compound, system, functional, remark, "core-level Ru 3d5/2 binding energy (from the Fermi level, calibrated to one measured line) [eV]", core-level Ru 3d5/2 binding-energy shift (relative to the substrate's own line) [eV]
pristine Ru(0001), "surface Ru atom (bonded to 9 Ru, and to O of the adsorbate; level with the adsorbate-free surface's top heavy atom) beside intact adsorbed butanal, coverage 0.99 × 10¹⁴ cm⁻²", PBEsol ΔSCF on r²SCAN+rVV10 geometries, "its lab check passed, but had no case like this", 279.85, -0.14